At the r²SCAN+rVV10 level, the reaction Be (adatom) + Al (top layer) → Be (top layer) + Al (adatom) (incorporation of an adatom) on bare AlAs(110) (A_cell = 1.36 nm²) (remark: not checked against measurements) shows a ΔE_inc, negative for favorable incorporation of -0.91 eV.
According to optB88-vdW//rev-vdW-DF2, TaF5 adsorbed on Al-terminated Al3Ta(110) precovered with 5.0 C2H5 per nm² (1.4 nm² cell) (remark: a rough estimate, and no saddle; the path's top lies elsewhere) has a penetration energy of the molecule through the preadsorbed layer vs. gas phase of 0.60 eV.
According to r²SCAN+rVV10, SiH2(NHtBu)2 adsorbed on fluorinated bixbyite In2O3(111), with 3.4 bridging F per nm² (intact molecule, surface coverage 0.56 nm^-2) (remark: not checked against measurements; at best metastable, as a reacted form is lower in r2SCAN+rVV10) has an electronic adsorption energy ΔE_ads, exothermic negative of -2.13 eV.
According to DFT-r2SCAN, a Zn atom (bonded to 3 O and 1 H; to 4 O without the defect; 1.77 Å from the defect) at an O vacancy holding one H (charge +1; as H on metal; the missing O was bonded to 1 In, 1 Ga and 1 Zn; nearest metals Ga at 1.9 Å, Zn at 2.2 Å, Zn at 2.7 Å, In at 3.0 Å and Ga at 3.7 Å) in a-In–Ga–Zn–O with cation ratio In:Ga:Zn = 2:1:2 (remark: such values missed their lab check; a learned potential made the glass; the sign means little, as η is near 1) has a C_Q (e²qQ/h) of ⁶⁷Zn of 21.9 MHz and an EFG asymmetry parameter η of 0.94.
According to DFT-r2SCAN, an H atom (neighbours Ga at 1.60 Å (which has 3 O), Zn at 1.96 Å (3 O); nearest O at 2.67 and 2.73 Å) at an O vacancy holding one H (charge -1; as H on metal; the missing O was bonded to 1 In, 1 Ga and 1 Zn; nearest metals Ga at 1.8 Å, Zn at 2.1 Å, In at 2.6 Å, Zn at 3.0 Å and Ga at 3.2 Å) in a-In–Ga–Zn–O with cation ratio In:Ga:Zn = 1:2:1 (remark: such values missed their lab check, which had only other elements; a learned potential made the glass; it may ionize in a larger cell; metals trap two of the electrons, and in HSE06 such forms are almost never as stable as charge +1) has a ²H C_Q of 0.076 MHz and an EFG asymmetry parameter η of 0.11.
At the r²SCAN+rVV10 level, 2H-MoS2 (P63/mmc) with Ru on 4.17% of the Mo sites (7.7×10²⁰ cm⁻³) (bulk layered crystal, periodic array of neutral dopants, at the undoped r2SCAN+rVV10 lattice, site symmetry mm2) (remark: not checked against measurements; another form is close in energy, and other methods may prefer it) shows an average bond length around Ru of 2.372 Å, a shortest bond length around Ru of 2.314 Å, a maximum nearest-neighbour distance of Ru of 2.401 Å, a Ru off-center displacement of 0.26 Å, a mean nearest-neighbour distance at the substitution site in the pristine host of 2.405 Å and a mean lattice strain Δa/a on cell relaxation of 0.020 %.
According to RPBE + harmonic transition-state theory on rescaled rev-vdW-DF2 geometries and vibrations, inward transport of nitrogen atoms at the (100)-oriented tungsten surface (1.2 × 10¹⁴ N atoms/cm², from the preferred adsorption site to the preferred site up to 2.15 Å below the surface) (remark: the same calculation in rev-vdW-DF2 missed its lab check) has a log₁₀[k(200 °C)/s⁻¹] of -35.3, a log₁₀[k(300 °C)/s⁻¹] of -26.9 and a log₁₀[k(400 °C)/s⁻¹] of -21.0.
At the optB86b-vdW on r²SCAN geometries level, W-site vanadium in tungsten nitride WN in No. 221 (rich limits from the elemental reference phases or the onset of spontaneous vacancy formation, neglecting secondary compound phases) (remark: not checked against measurements) shows a defect formation energy of dissolved V, W-rich chemical potentials, bulk V reference of -0.63 eV and a defect formation energy of dissolved V, N-rich chemical potentials, bulk V reference of -1.72 eV.
According to HSE06 on r²SCAN geometries, an O atom (bonded to 2 Ga and 2 Zn; 2.92 Å from the defect) at interstitial H (charge +1; as a hydroxyl; nearest metals Ga at 2.4 Å, Zn at 2.6 Å, Ga at 2.6 Å, Zn at 3.1 Å and Ga at 3.1 Å) in a-GaZnO (Ga:Zn = 5:1) (remark: such values missed their lab check; a learned potential made the glass; includes a lasting rearrangement of the glass) has an electric quadrupole coupling constant C_Q of the O-17 nucleus of 3.37 MHz.
According to LAK on r²SCAN geometries, an O atom (bonded to 3 In; 3.79 Å from the defect) at interstitial H (charge +1; as a hydroxyl; nearest metals In at 2.5 Å, In at 2.6 Å, In at 2.6 Å, In at 2.7 Å and In at 3.2 Å) in a-In–Ga–Zn–O with cation ratio In:Ga:Zn = 10:1:1 (remark: such values missed their lab check; a learned potential made the glass) has an electric quadrupole coupling constant C_Q of the O-17 nucleus of 4.83 MHz.
According to DFT-r2SCAN, the F-43m phase of AlAs with S-for-As substitution at 6.25% of the As positions (doping level 1.4×10²¹ cm⁻³) (neutral dopants in a periodic supercell, undoped r2SCAN lattice parameters, without SOC) (remark: not checked against measurements) has a band velocity renormalization v/v_undoped at the Fermi surface (corrected for Brillouin-zone folding) of 1, a Bloch character of the unfolded band at the Fermi energy of 95 %, a fraction of the band's weight on sulfur at the Fermi surface of 4.8 % and a percentage contribution of the replaced atom to the undoped band at the Fermi level of 2.2 %.
At the r²SCAN molecular dynamics level, the recoil ejection of Cl from the surface of Si0.5Ge0.5(100)-(2×1) with one H on each dimer atom, then H replaced by Cl at 0.8 per nm² (4.978 eV primary knock-on atom Cl in the topmost position, 1 Cl–Si bond to the slab, directed along the normal toward vacuum, 1.22 nm² cell, 0 K, one simulation) shows a force pulling the Cl atom back toward the surface at 10.2 fs of 2.48 eV/Å, a force pulling the Cl atom back toward the surface at 22.52 fs of 2.22 eV/Å, a force pulling the Cl atom back toward the surface at 35.72 fs of 1.78 eV/Å, a force pulling the Cl atom back toward the surface at 53.32 fs of 1.11 eV/Å and a force pulling the Cl atom back toward the surface at 77.52 fs of 0.41 eV/Å.
At the DFT-r2SCAN level, Ru in No. 225 (compressed along the [100] axis, cell otherwise free to relax) shows an elastic modulus E in the small-strain limit of 340 GPa.
At the DFT-HSE06 level, near-interfacial Si-site C in the SiO2/4H-SiC(1-100) system (d = 0.3 Å from interface 1 into a-SiO2, first shell 1 C / 3 O) (remark: one site in one model) shows a M_tot (spin) for charge state 0 of 0.00 μB, a shortest bond distance from the C atom, to a neighbouring O, charge state 0 of 1.380 Å and an IAO atomic charge of C for the defect in charge state 0 of 0.62 e.
According to r²SCAN+rVV10, the reaction O-H* + O-SnMe3* → (O)2SnMe2* + CH4 (later ligand exchange; following O-H* + SnMe4 → O-SnMe3* + CH4; the grafted Sn is bonded to one O of the surface) on amorphous SiO2 with a surface OH density of 4.1 nm⁻² (A_cell = 1.45 nm²) (remark: may be largely strain; one patch of a glass that a learned potential made) has a ZPE correction to the reaction energy, to the separated products of -0.03 eV.
According to r²SCAN+rVV10, the etch step Cl2(g) → Cl (on a further Ge) + Cl (on the site's own Ge and its neighbour Ge), with the surface's Ge-Ge and Ge-Ge parted (the first reaction of Cl2 near the Ge-Ge back bond of (*Ge)(*GeH)2GeCl) on (110) surface of germanium with one H atop every top-layer Ge atom (1.36 nm² slab cell) (remark: not checked against measurements) has an E_ads before reaction (negative = bound) of -0.28 eV and a product energy with respect to the separated reactants of -0.76 eV.
At the DFT-HSE06 level, O_i point defect near the interface of a-Al2O3 on a-InGaZn4O7 (0.3 Å into the amorphous Al2O3 from interface 2, bonded to 3 Al at charge 0, bonded to 3 Al at charge -2, Fermi level at the VBM of amorphous InGaZn4O7, against O2 molecules) (remark: one site in one model; the defect moves or rebonds away from this site; not checked against measurements) shows a formation energy for a defect charge of 0 of 0.67 eV.
At the optB88-vdW//rev-vdW-DF2 level, an adsorbed oxygen atom on an iridium (111) surface already carrying 1.2 cyclopentadienyl ligands per square nanometer (slab cell with a surface area of 1.61 nm²) (remark: the same calculation in rev-vdW-DF2 missed its lab check on clean surfaces) shows a formation energy w.r.t. H2O(g) + H2(g) of 0.43 eV.
According to r²SCAN on HSE06 geometries, a defect pair of Al-site Ga and a H interstitial defect in theta-Al2O3 in No. 12 (charge 0, spin 1/2, on the Al site with 4 O at a mean 1.77 Å, about C1 symmetry, nucleus: Ga with 4 O at 1.83 to 1.89 Å and 1 H at 1.97 Å, part of the defect, 1.97 Å from the atom with the most spin) (remark: this charge is never the stable one) has a nuclear quadrupole coupling constant (NQCC) of gallium-69 of 14.3 MHz and a spin-up minus spin-down electron count in the atom's Voronoi cell of 0.028 electrons.
According to PBE0-D3(BJ)//ωB97X-D3(BJ), the gas-phase ion-pair formation e⁻ + Cr(CO)5(N2) → Cr(CO)5⁻ + N2⁺ + e⁻ (remark: not checked against measurements) has a 0 K thermochemical limit for the reaction of 14.45 eV.
At the harmonic transition-state theory on r²SCAN+rVV10//rev-vdW-DF2 level, the reaction Mo(NH3)Br* → Mo(HBr)(NH2)* on Mo/N-terminated β-Mo2N(001) (remark: the same calculation in rev-vdW-DF2 missed its lab check on barriers; the path's real top is probably higher; only an estimate, as no saddle converged) shows a log10 of the rate constant of the forward reaction in s⁻¹ at 200 °C of -13.7, a log10 of the rate constant of the forward reaction in s⁻¹ at 300 °C of -8.9, a log10 of the rate constant of the forward reaction in s⁻¹ at 400 °C of -5.5 and a base-10 logarithm of the reverse reaction rate constant in s⁻¹ at 300 °C of 6.3.
At the DFT-PBEsol level, a SnS-type SnSiSeTe monolayer in which Si and Te sit on the upper side and Sn and Se on the lower side (relaxed from a polar start) (remark: not checked against measurements; another form is lower than the polar one) shows a lattice constant along the armchair direction of 4.224 Å, a lattice parameter (zigzag) of 4.144 Å, a distance between the top and bottom atomic planes of 2.86 Å, a polar displacement of the metal atoms along the armchair direction of 0.193 Å, an in-plane 2D polarization of 246 pC/m and an electrostatic potential offset of the upper vacuum from the lower vacuum of -0.527 V.
At the DFT-r2SCAN level, vacancy-mediated Nb diffusion in Ni-Al compound NiAl in No. 221 (substituting for Ni, as a complex with a vacant Ni site) (remark: this method missed its lab check; an upper bound) shows a diffusion activation energy at constant vacancy concentration of 2.66 eV.
According to collision-limit rate theory on r²SCAN-D4//ωB97X-D3(BJ), the gas-phase ligand-exchange reaction HfF4 + Ga(CH3)3 → Hf(CH3)F3 + Ga(CH3)2F (remark: not checked against measurements; no saddle was found, and the real rate may be far lower) has an upper limit to log₁₀ k at 100 °C (high-pressure limit, k in cm³ molecule⁻¹ s⁻¹) of -19.8, an upper limit to log₁₀ k at 200 °C (high-pressure limit, k in cm³ molecule⁻¹ s⁻¹) of -17.3, an upper limit to log₁₀ k at 300 °C (high-pressure limit, k in cm³ molecule⁻¹ s⁻¹) of -15.7 and an upper limit to log₁₀ k at 400 °C (high-pressure limit, k in cm³ molecule⁻¹ s⁻¹) of -14.6.